First-principles data

r²SCAN with semicore states predicts that an O atom (bonded to 1 Ga and 2 Zn at 1.87 to 1.91 Å) in low-density amorphous InGaZnO4 (5.24 g/cm³) (melt-quench model no. 4, without defects) (remark: such values missed their lab check; a learned potential made the glass) has an oxygen-17 quadrupolar coupling C_Q of 5.04 MHz.